{"formula": "rhombohedral SnP2S6", "sg": "R3, rhombohedral", "xc": "r²SCAN+rVV10", "largest phonon frequency in the Brillouin zone [1/cm]": 601, "highest zone-centre LO frequency [1/cm]": 597, "average phonon wavenumber [1/cm]": 269, "ΘD from the first moment of the phonon DOS [K]": 515, "width of the widest forbidden frequency range between phonon bands [1/cm]": 96, "ZPE [meV atom⁻¹]": 50.0}
{"formula": "monoclinic Be2(AsO4)(OH)·2H2O", "sg": "P2_1/c, monoclinic", "xc": "r²SCAN+rVV10", "vibrational free energy F_vib at T = 50 K [meV atom⁻¹]": 166, "vibrational free energy F_vib at T = 100 K [meV atom⁻¹]": 165, "vibrational free energy F_vib at T = 200 K [meV atom⁻¹]": 160, "vibrational free energy F_vib at T = 298 K [meV atom⁻¹]": 150, "vibrational free energy F_vib at T = 600 K [meV atom⁻¹]": 95, "vibrational free energy F_vib at T = 1000 K [meV atom⁻¹]": -21}
{"formula": "cubic NbYBa2O6", "sg": "Fm-3m, cubic", "case": "Ba 3d core level, reference: barium, in space group 229", "xc": "DFT (r2SCAN)", "electron binding energy with the valence band edge Ev taken as zero [eV]": 778.38, "core-level shift [eV]": -2.12, "initial-state core-level shift [eV]": -3.94, "screening contribution to ΔEB [eV]": 1.82}
{"formula": "monoclinic In2CdCu2Se5", "sg": "Cm, monoclinic", "case": "electron transport", "xc": "HSE06 + spin-orbit coupling", "Seebeck coefficient S at T = 900 K and doping concentration 1e+18 cm⁻³ [μV K⁻¹]": -287, "Seebeck coefficient S at T = 900 K and doping concentration 1e+19 cm⁻³ [μV K⁻¹]": -163}